Formula & Space group & Case & Functional & Remark & Result \\
\hline
K$_{3}$Ta$_{2}$PbO$_{9}$ & P-3m1 & yttrium at the potassium position (YK) (site 1 of 2), 1 in every 6 substituted & r²SCAN & - & substitution energy -7.62 eV \\
La2Rh3Ge & R-3m & neutral Ge vacancy, 24-atom cell, from the pure elements & HSE06 & doubtful: it includes the strain energy of another functional's geometry & formation energy 3.24 eV \\